Simulation summary

crystal & space group & system & functional & remark & result \\
\hline
Ru & P6$_3$/mmc, no. 194 & ordered alloy with chromium at a site fraction x = 1/16 on the ruthenium sublattice, neutral Ru15Cr cell of symmetry P-6m2, in tension along [0001], other stresses relaxed & PBEsol & - & tensile stress (true) at 1% extension 5.85 GPa; tensile stress (true) at 2.5% extension 14.1 GPa; tensile stress (true) at 5% extension 26.3 GPa; tensile stress (true) at 7.5% extension 36.5 GPa; tensile stress (true) at 8.8% extension 40.8 GPa; tensile stress (true) at 10% extension 44.5 GPa \\
WC & P-6m2, no. 187 & WC-type structure, in uniaxial strain normal to (0001), lateral lattice held & PBEsol & past the first instability in r2SCAN & tensile stress (true) at 15% extension 92.0 GPa; tensile stress (true) at 18% extension 100.5 GPa; tensile stress (true) at 21% extension 106.1 GPa; tensile stress (true) at 24% extension 109.1 GPa; tensile stress (true) at 27% extension 110.0 GPa; tensile stress (true) at 30% extension 109.6 GPa \\